{"formula": "a-InGaZnO4 cooled at a rate of 270 × 10¹² K/s", "case": "O atom (bonded to 2 In and 1 Ga; to 3 In and 1 Ga without the defect; 3.57 Å from the defect) at an O vacancy (charge 0; the missing O was bonded to 1 In, 1 Ga and 1 Zn; nearest metals Zn at 1.3 Å, Ga at 2.0 Å, In at 2.4 Å, Ga at 3.2 Å and Ga at 3.5 Å)", "xc": "HSE06 on r²SCAN geometries", "remark": "such values missed their lab check; a learned potential made the glass", "quadrupole coupling C_Q of ¹⁷O [MHz]": 4.93}